First-principles data

SnGe2SiO8 [Pm] by r²SCAN -> lattice parameter along the a axis 4.430 Å, b lattice parameter 2.915 Å, cell length c 8.931 Å, ρ_calc 6.049 g cm⁻³, average nearest-neighbor distance ⟨dNN⟩ 1.861 Å, average distance from Sn to its 6 nearest neighbors 2.027 Å
Al₅N₆Sc [R3] by HSE03 -> calculated largest energy gap near the Fermi level 4.851 eV, calculated HOMO-LUMO gap 4.851 eV
Ir2PtAl4 [C2/m] by PBE -> calculated band gap 0.00 eV
C₃HfNbTa [Imm2] by r²SCAN -> density of states within about 0.2 eV of the Fermi energy 0.280 states/eV per atom
tetragonal zinc fluoride, Zn-site Ag, biaxial ε∥ = +1.6% on (001), 12.5% Ag by PW91 -> total spin magnetic moment of the cell 1 μ_B, maximum atom-resolved spin moment 0.549 μ_B
C38-type manganese aluminum germanide by revTPSS -> density of states within about 0.4 eV of the Fermi energy 0.458 states/eV per atom, spin polarization near EF -24.84 %, maximum atom-resolved spin moment 1.875 μ_B; vs lab value: ordered moment = 1.7 μB (Cu2Sb type, for Mn, M(I) site)
Fe₃Ni₂Pt [Cmmm], (100) surface plane, 5.5 Å thick film by PBE -> work function 4.75 eV
tetragonal molybdenum disilicide by r²SCAN -> density of states within about 0.2 eV of the Fermi energy 0.072 states/eV per atom